formula & case & method & remark & BE(Zn 2p3/2) relative to E$_{vac}$ of the surface prior to adsorption (single-line experimental calibration) [eV] \\
\hline
hydroxylated (0001) surface of wurtzite ZnO with 5.6 bridging OH groups per nm² & surface Zn atom (bonded to 3 O, and to O of the adsorbate; 1.3 Å below the adsorbate-free surface's top heavy atom) beside intact adsorbed hexafluoroacetylacetone (enol), at a coverage of 0.92/nm² & PBEsol ΔSCF on r²SCAN+rVV10 geometries & its lab check passed, but had no case like this; the slab has an unscreened polarization field; the slab's own field lowers the top's lines by roughly 0.2 eV against the substrate's; its calibration, in a metal, may not carry over; a bond of the surface opens & 1024.04 \\